DFT results

1. AgTi4S8 (space group F-43m, cubic): r²SCAN nearest neighbours (Ag–S) 2.40 Å, nearest neighbours (Ti–S) 2.43 Å
2. Mg14HfSb (space group Amm2): r²SCAN nearest neighbours (Mg–Mg) 3.03 Å, nearest neighbours (Hf–Sb) 3.09 Å